DFT-r2SCAN gives a (1 0 2)-oriented surface of Zn3BeS4 [I-42m] (terminated by S over Zn3BeS2) a γ_surf of 0.57 J m⁻².

r2SCAN+rVV10 gives a (0 0 1)-oriented surface of BaCaMnTe3 [Cmcm] (terminated by half a layer of Ca over Te) a γ_surf of 0.59 J m⁻².

r2SCAN+rVV10 gives a (1 0 3)-oriented surface of Ba3PtS2 [Immm] (terminated by Ba3PtS2 over Ba3PtS2) a γ_surf of 0.48 J m⁻².

DFT-r2SCAN gives a (2 1 1)-oriented surface of Th2Ga [I4/mcm] (terminated by Ga over Th) a γ_surf of 1.22 J m⁻².

DFT-r2SCAN gives the (010) surface of MgCuAl2 [Cmcm] (ending in Mg over 2 Al) a γ_surf of 1.15 J m⁻².

DFT-r2SCAN predicts that the (001) surface of YZrAs [I4/mmm] (ending in Y over As) has a γ_surf of 1.00 J m⁻².

DFT-r2SCAN predicts that the (001) surface of CaAu [Cmcm] (ending in CaAu over CaAu) has a γ_surf of 0.80 J m⁻².

DFT-r2SCAN gives the (100) surface of ZnNbO3F [C2/m] (ending in O over Zn) a γ_surf of 0.47 J m⁻².

r2SCAN+rVV10 predicts that a (0 1 0)-oriented surface of C7H7MnN7O [Cc] (terminated by N over H, N (out of CN), H (out of CH2), HN (out of CHN), C (out of CHN), CH (out of CH2), C (out of CN), 2 H, C and N) has a γ_surf of 0.25 J m⁻².

DFT-r2SCAN gives a (1 3 0)-oriented surface of ε-Cu3Sn [Cmcm] (terminated by half a layer of Cu2Sn2 over Cu3Sn, 4 Cu and Cu2Sn2) a γ_surf of 1.02 J m⁻².

DFT-r2SCAN gives the (0001) surface of Ti3Ru4Zn [R-3m] (ending in half a plane of Zn over Ru) a γ_surf of 2.50 J m⁻².

DFT-r2SCAN predicts that a (10-10)-oriented surface of LaAl12O19 [P63mc] (terminated by La (out of LaAl6O2) over O, half a layer of O, Al6O2 (out of LaAl6O2) and 2 O) has a γ_surf of 1.06 J m⁻².

DFT-r2SCAN predicts that a (1 0 1)-oriented surface of SrCaSn [Pnma] (terminated by SrSn over Sr) has a γ_surf of 0.70 J m⁻².

DFT-r2SCAN predicts that the (131) surface of Ti2S3 [C2/m] (ending in Ti2S3 over Ti2S3) has a γ_surf of 0.49 J m⁻².

DFT-r2SCAN gives a (1 0 0)-oriented surface of NaTi5Se8 [C2/m] (terminated by Se over Ti) a γ_surf of 0.66 J m⁻².

r2SCAN+rVV10 gives a (11-20)-oriented surface of HgGa4As4Se [R3m] (terminated by HgGa4As4Se over HgGa4As4Se) a γ_surf of 0.70 J m⁻².